Simulation summary

Crystal	Space group	Case	Method	Result
Li2PtO3	C2/m	+1.5% uniaxial strain along [100]	PBEsol	lowest optical phonon at the zone centre (negative if imaginary) 122.8 cm⁻¹; mean electronic relative permittivity 5.492; long-wavelength refractive index (mean over directions) 2.343
Mn2Co3Ga	Cmmm	-	PBEsol	lowest optical phonon at the zone centre (negative if imaginary) 120.3 cm⁻¹